Simulation summary

- Zr2S3Se (Pmn21): DFT-LDA (remark: doubtful: it includes the strain energy of another functional's geometry) ΔEf -1.58 eV atom⁻¹
- tetragonal MgPd9Zn2 (P4/mmm, #123): GGA-PBEsol mean density of states in a window of roughly ±0.4 eV centred on EF 0.856 states/eV per atom
- rhombohedral Pt3Ag4 (R3, #146), Au_Ag center (site 1 of 2), site fraction 1/16: vdW-DF3-opt2 mean density of states in a window of roughly ±0.4 eV centred on EF 0.667 states/eV per atom
- monoclinic Ti3SiO8 (Pm, #6), neutral Si_i center, 24-atom simulation cell: r²SCAN largest displacement magnitude among host-lattice atoms 0.656 Å
- orthorhombic B5P2As2Sb (Imm2, #44): r2SCAN+D3(BJ) theoretical largest spacing between adjacent energy levels near the Fermi level 0.543 eV, theoretical energy of the lowest unoccupied state relative to the highest occupied state 0.543 eV
- rhombohedral AgCuF6 (R-3, #148): PBEsol+U (remark: doubtful: the run may have ended in a false, metastable or unconverged electronic or spin state) net magnetic moment μ 0.01 Bohr magnetons per atom
- monoclinic ZrSnSe4 (P2_1/m, #11): DFT-LDA electron band mass 0.76 m0
- BaBi3 (Pm-3m), (311) surface, 9.1 Å film: r2SCAN+SOC (remark: doubtful) mean density of states in a window of roughly ±0.2 eV centred on EF 0.439 states/eV per atom
- rhombohedral ordered In0.125Ga0.875P (R3m, #160), N_P center (site 8 of 8), site fraction 1/24: HSE theoretical largest spacing between adjacent energy levels near the Fermi level 0.988 eV, theoretical energy of the lowest unoccupied state relative to the highest occupied state 0.988 eV
- trigonal NbFe8Al3 (P3m1, #156), neutral Vac_Fe center (site 4 of 4), 36-atom simulation cell: GGA-PBEsol mean density of states in a window of roughly ±0.4 eV centred on EF 1.044 states/eV per atom, spin polarisation of the electronic states near the Fermi level -1.64 %, total spin moment per cell 25.6 μB, largest local spin magnetic moment μ_spin 1.667 μB
- monoclinic Ge6TeSe5(010) surface (Cm, #8), 11.9-Å-thick slab: LAK IP 5.07 eV
- K3Na2I5 (Immm), (010) surface, 13.7 Å film: GGA-PBEsol IP 5.73 eV